{"compound": "ErFeSi", "space_group": "P4/nmm", "method": "r2SCAN, for the best-conducting or the mean polarisation", "remark": "above a zero of ε1 at 0.50 eV that is too damped to count", "lowest plasmon energy (best-conducting or mean polarization) [eV]": 16.36}
{"compound": "In5Te3", "space_group": "#63", "method": "r2SCAN+rVV10, for the best-conducting or the mean polarisation", "remark": "above a zero of ε1 at 0.77 eV that is too damped to count", "lowest plasmon energy (best-conducting or mean polarization) [eV]": 12.76}
{"compound": "RuTa2", "space_group": "#139", "system": "wavelength: 633, thickness: 10", "method": "PBEsol, for the best-conducting or the mean polarisation", "remark": "above a zero of ε1 at 1.61 eV that is too damped to count", "lowest plasmon energy (best-conducting or mean polarization) [eV]": 15.32}
{"compound": "SnSc2Sb", "space_group": "#63", "method": "r2SCAN, for the best-conducting or the mean polarisation", "remark": "above a zero of ε1 at 0.69 eV that is too damped to count", "lowest plasmon energy (best-conducting or mean polarization) [eV]": 15.00}